Simulation summary

With GGA-PBE, we obtain for RuRhCo2 (P3m1) a magnetization M of 0.7 Bohr magnetons per atom.

Calculations on R-phase bismuth ferrite with r²SCAN (remark: not the ground state) yield a magnetization M of 1.0 Bohr magnetons per atom. Measurements on BiFeO3 (perovskite) find a saturation moment per atom of 0.01 μB (in a saturating field, 5 K, weak ferromagnetism of canted antiferromagnet, epitaxial film, SQUID magnetometry).

Calculations on CdNiO2 (P3m1) with rSCAN yield a magnetization M of 0.5 Bohr magnetons per atom.

Calculations on MnCrNi2As2 (Pm) (2/2 SL) with GGA-PBEsol yield a magnetization M of 0.8 Bohr magnetons per atom.